Q: What does rVV10 give for a neutral Ge interstitial in GeBiSbTe4 (space group R3m) (28-atom cell, from the pure elements)?
A: The defect formation energy is 1.70 eV.